First-principles data

Within optB88-vdW//rev-vdW-DF2, MoO2Cl2(a) → MoO2Cl(a) + Cl(a) on the Si-terminated (110) face of Mo3Si (remark: this method puts whole depositions too far uphill) is found to have a reaction energy (each species adsorbed separately) of -0.12 eV.
the gas-phase dissociative ionization e⁻ + W(CO)4(OH2) → W(CO)4⁺ + H2O + 2 e⁻ was studied in PBE0-D3(BJ)//ωB97X-D3(BJ) (remark: not checked against measurements), where its thermochemical threshold energy at 0 K equals 9.36 eV.
Within scalar-relativistic r2SCAN, an isolated pair of neutral K and Cr atoms (lowest electronic state found, positive if the Cr end is positive) is found to have a dipole moment (1.8 Å apart) of -5.19 D, a dipole moment (2 Å apart) of -4.85 D, a dipole moment (2.2 Å apart) of -4.60 D, a dipole moment (2.4 Å apart) of -4.55 D, a dipole moment (2.6 Å apart) of -4.51 D and a dipole moment (2.8 Å apart) of -4.44 D.
Within r2SCAN, an extra Mo atom in borosilicate glass with four B to 15 Si (charge +3, mean over cells' lowest sites) (remark: this method missed its lab check; the glass is a bond-switching model) is found to have a distance from Mo to its nearest atom of 2.13 Å.